First-principles data

When the gas-phase dissociation AlMe2F → AlMe2 + F is calculated with r²SCAN-D4//ωB97X-D3(BJ) (remark: not checked against measurements), the bond dissociation energy at 0 K is 6.79 eV. When the gas-phase dissociation GaMePh → GaPh + CH3 is calculated with r²SCAN-D4//ωB97X-D3(BJ) (remark: not checked against measurements), the bond dissociation energy at 0 K is 1.43 eV. When the reaction SOI2(g) → SI2(g) + O(g) is calculated with r²SCAN-D4//ωB97X-D3(BJ) (remark: not checked against measurements), the bond dissociation energy at 0 K is 4.23 eV. We ran PBE0-D3(BJ)//ωB97X-D3(BJ) on the gas-phase dissociation SnH3(NiPr2) → SnH2(NiPr2) + H (remark: not checked against measurements) and found that its bond dissociation energy at 0 K is 2.84 eV. We ran B2GP-PLYP-D3(BJ)//ωB97X-D3(BJ) on the gas-phase dissociation cyclopentanone → C5H7O (SMILES O=C1[CH]CCC1) + H (remark: not checked against measurements) and found that its bond dissociation energy at 0 K is 3.83 eV. When the gas-phase dissociation GeH2(OH)2 → GeH2(OH) + OH is calculated with ωB97M-V//ωB97X-D3(BJ) (remark: not checked against measurements), the bond dissociation energy at 0 K is 4.41 eV. When gas-phase Y(NH2)3 fragmentation yielding Y(NH2)2 and NH2 is calculated with r²SCAN-D4//ωB97X-D3(BJ) (remark: not checked against measurements), the bond dissociation energy at 0 K is 3.99 eV. When the reaction AlH2(OH)(g) → AlH(OH)(g) + H(g) is calculated with ωB97M-V//ωB97X-D3(BJ) (remark: not checked against measurements), the bond dissociation energy at 0 K is 3.64 eV.